Computed values

* Q³ α-cristobalite SiO2(101) surface (4.9 SiOH nm⁻²), band of the Si-O stretch of OH bonded to Hf and Si (one mode per cell) at the reacting site before the step Hf-O-H* + SiMe3(NMe2) → Hf-O-SiMe3* + HNMe2 (earlier: HfCl4 binds at O-H and loses Cl as HCl, then H2O replaces the grafted group's Cl with OH, releasing HCl (three times)), computational cell 1.6 nm² in area: r²SCAN+rVV10 (remark: such values missed their lab check in r2SCAN+rVV10) harmonic vibrational frequency 851 1/cm, harmonic frequency of the deuterated isotopologue (D replacing H) 859 1/cm
* Ir(EtCp)(cod) adsorbed on Ir(211) precovered with 7.7 CO per nm², 1.82 nm² cell, cod: 1,5-cyclooctadiene: RPBE//rev-vdW-DF2 (remark: the same calculation in rev-vdW-DF2 missed its lab check on clean surfaces; an adsorbate's ring lies on the surface, and has nearly left its metal; it binds differently on the clean surface) change in adsorption energy relative to the clean surface (positive = weaker binding) 1.39 eV
* ordered Hf0.5Zr0.5O2 (Pc, #7), strontium atom occupying a hafnium lattice site, spin magnetic moments of 1 and 0 μB in charge states +1 and 0, respectively: HISS (remark: the same atoms are lower as another defect; such values missed their lab check) luminescence band width at 0 K for capture of an electron by the defect with charge +1 0.61 eV
* clean (001)-oriented monoclinic HfO2 surface, surface Hf atom (bonded to 5 O, and to N of the adsorbate; 0.9 Å below the adsorbate-free surface's top heavy atom) beside intact adsorbed N2O, surface coverage 0.95 nm⁻²: r²SCAN+rVV10 (remark: the surface is metastable, as it has a lower form) Hf-O bond length (min) 1.93 Å, distance from Hf to its farthest bonded O neighbor 2.24 Å, d(Hf–N_ads) 2.55 Å
* rhombohedral LAO (R-3c, #167), zinc at an interstitial site: DD-RSH-CAM d_min(Zn–O), q = +2 1.92 Å, d_min(Zn–O), q = +1 1.96 Å, d_min(Zn–O), q = 0 2.01 Å, d_min(Zn–O), q = -1 2.11 Å
* NMe3 adsorbed on Si(111), with one H on each top Si atom, molecularly adsorbed at 0.87 per nm²: r²SCAN+rVV10 slab deformation energy 0.01 eV, energy cost of distorting the adsorbate from its free geometry to its adsorbed geometry 0.00 eV, interaction energy between the deformed adsorbate and the deformed surface -0.31 eV, nonlocal dispersion contribution to the adsorption energy -0.21 eV
* TiSi2 (Fddd), Os on Ti's site, rich limits set by the pure elements or spontaneous vacancies, ignoring other compounds: optB86b-vdW on r²SCAN geometries (remark: not checked against measurements) Os impurity formation energy in the Ti-rich limit, referenced to bulk Os 0.83 eV, Os impurity formation energy in the Si-rich limit, referenced to bulk Os -0.83 eV
* hydroxylated wurtzite-phase ZnO(10-10) carrying 3.0 terminal and 3.0 bridging OH with 3.0 co-adsorbed H2O per nm², O atom (in C5H7O2; bonded to C, and to Zn of the surface; one of 2 alike) of reacted acetylacetone (enol) (split into C5H7O2 (on Zn) and H (on O)), surface coverage 0.75 nm⁻²: r²SCAN ΔSCF on r²SCAN+rVV10 geometries (remark: other products may be lower) O 1s core ionization energy (relative to the vacuum level of the surface with no adsorbate, calibrated using one experimental peak) 535.98 eV, XPS chemical shift of O 1s from the substrate component 1.03 eV, initial-state O 1s chemical shift referenced to the substrate signal 0.18 eV, O 1s core-level shift from the substrate line (final-state part only) 0.85 eV